formula & space group & case & theory & result & measured \\
\hline
AuSbF2 & Cmcm & - & DFT (r2SCAN) & density 7.16 g/cm3; signed distance to the hull of all other phases (positive above) 205 meV per atom; cohesive energy 3.39 eV/atom & - \\
Co2 Mn1 O6 Si1 & P2/c & - & r²SCAN+U & density 4.65 g/cm3 & - \\
Ag1 Cu2 O4 Sb1 & Amm2 & - & r²SCAN+rVV10 & density 6.35 g/cm3; signed distance to the hull of all other phases (positive above) 130 meV per atom; cohesive energy 4.08 eV/atom; DOS at the Fermi level 0.02 per eV per atom & - \\
Ba1 Mo2 N4 & Cmc2$_1$ & NSP calculation & DFT (r2SCAN) & density 6.44 g/cm3; cohesive energy 5.24 eV/atom; DOS at the Fermi level 0.563 per eV per atom & - \\
Mo1 Se5 Sn1 & C2 & - & r²SCAN+rVV10 & density 5.62 g/cm3; signed distance to the hull of all other phases (positive above) 101 meV per atom; cohesive energy 3.69 eV/atom & - \\
WB2O5 & P21/c & - & r²SCAN+U & density 6.95 g/cm3; signed distance to the hull of all other phases (positive above) 66 meV per atom & - \\
geversite (PtSb$_2$) & - & NSP calculation & r²SCAN+rVV10 & density 10.72 g/cm3; cohesive energy 4.43 eV/atom; DOS at the Fermi level 0.039 per eV per atom & PtSb2 (Pa-3): density 10.964 g/cm³ (300 K) \\
Bi2 Se5 & P$\bar{3}$ & - & r²SCAN+rVV10 & density 6.38 g/cm3; signed distance to the hull of all other phases (positive above) 33 meV per atom; cohesive energy 2.94 eV/atom & - \\
Ga1 Mn1 Si1 & Fdd2 & - & DFT (r2SCAN) & density 6.58 g/cm3; signed distance to the hull of all other phases (positive above) 145 meV per atom; cohesive energy 3.66 eV/atom & - \\
MnAl2Si & P42/mnm & - & DFT (r2SCAN) & density 3.76 g/cm3; signed distance to the hull of all other phases (positive above) 86 meV per atom; cohesive energy 3.93 eV/atom & - \\
ScZrNi2 & Fm-3m & - & DFT (PBEsol) & density 6.76 g/cm3; signed distance to the hull of all other phases (positive above) 53 meV per atom; DOS at the Fermi level 0.84 per eV per atom & - \\
Ag1 C1 F2 O2 & P2$_1$/c & - & DFT (r2SCAN) & density 3.84 g/cm3; signed distance to the hull of all other phases (positive above) 22 meV per atom; cohesive energy 4.29 eV/atom & - \\
Ag1 Hf2 Se4 & P2/m & - & r²SCAN+rVV10 & density 7.71 g/cm3; signed distance to the hull of all other phases (positive above) 33 meV per atom; cohesive energy 5.20 eV/atom; DOS at the Fermi level 0.10 per eV per atom & - \\
Mo7Si3 & Pmc21 & - & DFT (r2SCAN) & density 8.68 g/cm3; signed distance to the hull of all other phases (positive above) 96 meV per atom; cohesive energy 5.60 eV/atom; DOS at the Fermi level 0.47 per eV per atom & - \\
Zn3TiN2 & Cm & no spin & DFT (r2SCAN) & density 5.69 g/cm3; cohesive energy 3.74 eV/atom; DOS at the Fermi level 0.099 per eV per atom & - \\
Al1 N3 Sc2 & R3m & - & DFT (r2SCAN) & density 3.86 g/cm3; signed distance to the hull of all other phases (positive above) 182 meV per atom; cohesive energy 6.15 eV/atom & - \\
GaGeNbO6 & P321 & no spin & r²SCAN+U & density 6.00 g/cm3 & - \\
Ag2 Cs1 F6 & I422 & - & DFT (r2SCAN) & density 4.78 g/cm3; signed distance to the hull of all other phases (positive above) 39 meV per atom; cohesive energy 2.99 eV/atom; DOS at the Fermi level 0.19 per eV per atom & - \\
Mo2 O7 Si2 & P2$_1$/c & - & r²SCAN+U & density 4.81 g/cm3; signed distance to the hull of all other phases (positive above) 45 meV per atom & - \\
Co2B & Cmcm & - & DFT (r2SCAN) & density 8.04 g/cm3; signed distance to the hull of all other phases (positive above) 112 meV per atom; cohesive energy 5.29 eV/atom; DOS at the Fermi level 0.60 per eV per atom & Co2B (I4/mcm): density 8100 kg/m³ \\
Co1 Ru2 & P$\bar{3}$m1 & - & DFT (r2SCAN) & density 11.34 g/cm3; signed distance to the hull of all other phases (positive above) 85 meV per atom; cohesive energy 5.69 eV/atom; DOS at the Fermi level 0.87 per eV per atom & - \\
beta-Mg$_3$As$_2$ & P$\bar{3}$m1 & - & DFT (r2SCAN) & density 3.49 g/cm3; cohesive energy 2.94 eV/atom & Mg3As2 (phase not stated): density 3.148 g/cm³ (298 K) \\
B2 Ca7 & R$\bar{3}$ & - & DFT (r2SCAN) & density 1.59 g/cm3; signed distance to the hull of all other phases (positive above) 280 meV per atom; cohesive energy 2.85 eV/atom; DOS at the Fermi level 0.68 per eV per atom & - \\
Y4CN2 & R-3m & - & r²SCAN+rVV10 & density 5.17 g/cm3; signed distance to the hull of all other phases (positive above) 67 meV per atom; cohesive energy 6.23 eV/atom; DOS at the Fermi level 0.19 per eV per atom & - \\
ZnNi2GeO5 & C2 & - & r²SCAN+U & density 6.23 g/cm3; signed distance to the hull of all other phases (positive above) 61 meV per atom & - \\
Cu2MoO5 & C2/m & - & DFT (r2SCAN) & density 4.72 g/cm3; cohesive energy 4.85 eV/atom & - \\
N6 P3 Ti1 & Pnnm & - & r²SCAN+rVV10 & density 3.44 g/cm3; signed distance to the hull of all other phases (positive above) 140 meV per atom; cohesive energy 5.10 eV/atom & - \\
Al3 As3 Ga1 Li1 Se2 & Imm2 & - & DFT (r2SCAN) & density 3.91 g/cm3; signed distance to the hull of all other phases (positive above) 13 meV per atom; cohesive energy 3.72 eV/atom & - \\
C1 Mn1 Mo1 & Fdd2 & - & DFT (PBEsol) & density 8.23 g/cm3; signed distance to the hull of all other phases (positive above) 119 meV per atom; DOS at the Fermi level 0.83 per eV per atom & - \\
InReS3 & P-1 & - & r²SCAN+rVV10 & density 6.13 g/cm3; signed distance to the hull of all other phases (positive above) 45 meV per atom; cohesive energy 4.62 eV/atom & - \\
Fe & P63/mmc & - & DFT (r2SCAN) & density 7.61 g/cm3; signed distance to the hull of all other phases (positive above) 131 meV per atom; cohesive energy 4.53 eV/atom; DOS at the Fermi level 0.76 per eV per atom & Fe (Im-3m): density 7897 kg/m³ (293 K); Fe (bcc, Im-3m): cohesive energy 4.28 eV per atom (extrapolated to 0 K) \\
As4 I2 O12 Sr3 & P$\bar{3}$ & - & r²SCAN+rVV10 & density 4.63 g/cm3; signed distance to the hull of all other phases (positive above) 20 meV per atom; cohesive energy 4.61 eV/atom & - \\